Calculated properties

formula, symmetry, system, theory, calculated band gap [eV], measured
orthorhombic Ca₂Y₂AgAuSe₂Te₄, "Amm2, No. 38", -, HSE06, 1.49, -
triclinic Po₃Se₂S₄, "P1, No. 1", -, HSE06+D3(BJ), 1.32, -
rhombohedral In₄PSb₃, "R3m, No. 160", lattice fixed to that of Ga₄PSb₃, rSCAN, 0.00, -
cinnabar-type mercury oxide, -, uniaxially strained by +1.6% along [0001], B3PW91, 3.03, unstrained HgO (Pnma): band gap 2.2 eV
WNi4, I4/m, -, r²SCAN, 0.00, -
tetragonal intermetallic FePd₃, "I4/mmm, No. 139", -, r²SCAN, 0.00, "FePd3 (Pm-3m): band gap 0 eV (a metal, no gap)"
CeMnGe, P4/nmm, -, SOGGA11, 0.00, -
trigonal Sn₃STe₅, "P3m1, No. 156", -, LDA, 0.00, -